First-principles data

(101) La2RhAl4Ge2 surface (space group No. 139), top layer Al, then Ge by r2SCAN => Δz of surface Al (positive away from the slab center) -0.21 Å
MgCd3S4 (space group No. 215), lithium at the magnesium position by r2SCAN+rVV10 with HSE06 band edges => FWHM at 300 K of the luminescence from electron capture by a centre of charge 0 0.45 eV
spinel ZnGa2O4, oxygen vacancy defect, at the chemical potential limit most favorable to the defect by r2SCAN with HSE06 band edges (remark: further charges may be stable) => formation energy at the VBM for charge state +2 -4.18 eV, formation energy at the VBM for charge state +1 -1.15 eV, formation energy at the VBM for charge state 0 1.85 eV
epsilon-Fe5Al8, dilute limit of Cu doping by r2SCAN (remark: it replaces Al; with a chemical potential of -0.25 eV for the replaced atom) => solution energy relative to the elemental solute -0.48 eV
(10-10) Sr3Se2S surface (space group No. 164), top layer Se (out of SrSe), then Sr (out of SrSe) and SrS by r2SCAN+rVV10 => ESS − EV (filled surface states) 1.46 eV, half the trace of the surface stress tensor (tensile positive) -0.4 N/m
Rh (space group Fm-3m), Nb migration by the vacancy mechanism, fcc, on Rh's site, paired with a vacancy of Rh by r2SCAN => three-dimensional migration energy 1.89 eV, highest solute-jump saddle-point energy Esp 1.50 eV, activation energy of the diffusion coefficient 3.71 eV, vacancy formation energy E_f 1.81 eV, solute-vacancy binding energy (positive = attractive) -0.01 eV
CaCr2Al10 (space group P4/nmm), (110) surface, ending in Al over Al and 2 Al and, on the other side, ending in CaAl4 over Al and Al by r2SCAN => average surface energy of the two slab faces 1.08 J/m2, mean direction-averaged surface stress (tensile positive) 1.0 N/m
(111) Fe2MoAl surface (space group No. 225), top layer Al, then Fe by r2SCAN => work function φ 4.13 eV
KLiYF5 (space group No. 14), magnesium at the lithium position, at the chemical potential limit most favorable to the defect by r2SCAN with HSE06 band edges (remark: further charges may be stable) => E_form (EF at midgap) -1.68 eV
(101) Li3RhH6 surface (space group No. 62), top layer H (out of LiH), then Li, Li (out of LiH) and 2 H, from the bulk band edges by HSE06 => EA 2.41 eV
Mg4ZrN4 (space group No. 2), zirconium-on-magnesium antisite, 2i site at (0.24, 0.55, 0.93) by r2SCAN with HSE06 band edges (remark: further charges may be stable) => (+/2+) defect level above the top of the valence band 2.31 eV, (+/2+) defect level below the bottom of the conduction band 0.10 eV, (0/+) defect level above the top of the valence band 2.38 eV, (0/+) defect level below the bottom of the conduction band 0.03 eV
γ-TeO2 (space group P212121), self-trapped electron by r2SCAN => energy gain of the trapped state over the delocalized state 0.62 eV, trap level below the conduction band edge 2.09 eV, lattice distortion energy 1.47 eV, hopping activation energy Ea 0.36 eV
MgO (space group Fm-3m), B migration by the interstitial mechanism, rock-salt, charge +3 by r2SCAN => three-dimensional migration energy 2.61 eV
InTeI (space group P21/c), (100) surface, ending in I over Te, from the bulk band edges by HSE06 => ionization potential 6.49 eV
(110) Ti4N5 surface (space group No. 87), top layer Ti, then N and, on the other side, top layer N, then Ti by r2SCAN => average surface energy of the two slab faces 1.87 J/m2, mean direction-averaged surface stress (tensile positive) 0.5 N/m
sinoite (Si2ON2), cobalt at the silicon position by HSE06 => zero-phonon line (ZPL) for hole capture at q = -2 3.49 eV, reorganization energy for hole capture by the q = -2 defect 0.78 eV, mean phonon energy ħω for hole capture at q = -2 109 meV, lower bound to the Huang-Rhys S factor for hole capture at a centre in charge state -2 7.2, classical barrier for nonradiative hole capture in charge state -2 2.34 eV, Eem (radiative h⁺ capture, initial charge -2) 2.71 eV
(001) NbRh2 surface (space group No. 65), top layer a half layer of Nb2Rh, then 3 Rh by r2SCAN => specific surface energy 2.87 J/m2
(10-1) Ba2GaGeN surface (space group No. 11), top layer Ge, then Ba by r2SCAN+rVV10 => Δz of surface Ge (positive away from the slab center) -0.29 Å
(100) Cu3AsS4 surface (space group No. 215), top layer a half layer of Cu, then 2 S by r2SCAN => half the trace of the surface stress tensor (tensile positive) 0.0 N/m
HgCd3Se4 (space group No. 215), lithium at the mercury position by DD-RSH-CAM (remark: further charges may be stable) => (-/+) defect level above the top of the valence band 0.22 eV, (-/+) defect level below the bottom of the conduction band 1.22 eV
Li3NbO4 (space group No. 13), manganese at the lithium position, crystallographic site 2f, (x, y, z) = (0.5, 0.87, 0.25) by DD-RSH-CAM (remark: further charges may be stable) => (2+/3+) defect level above the top of the valence band 2.02 eV, (2+/3+) defect level below the bottom of the conduction band 5.02 eV, (+/2+) defect level above the top of the valence band 3.14 eV, (+/2+) defect level below the bottom of the conduction band 3.90 eV
(0001) RbYO2 surface (space group No. 166), top layer a half layer of Rb, then O, from the bulk band edges by HSE06 (remark: The ionisation energy lies outside the usual range, so it may be wrong) => EA -2.95 eV
cubic diamond (C), beryllium-vacancy complex by r2SCAN (remark: Be_C–v_C(-3) may not be converged) => (3-/2-) defect level above the top of the valence band 4.35 eV
MgHfMoO6 (space group No. 102), hafnium vacancy defect by r2SCAN with HSE06 band edges (remark: further charges may be stable) => (4-/+) defect level above the top of the valence band 1.10 eV, (4-/+) defect level below the bottom of the conduction band 1.97 eV